Calculated properties

Calculations on tetragonal In2Rh4CrMg (P4/mmm) with r2SCAN yield a shortest Cr–Rh bond length of 2.69 Å, a shortest Rh–In bond length of 2.69 Å and a shortest Mg–Rh bond length of 2.73 Å.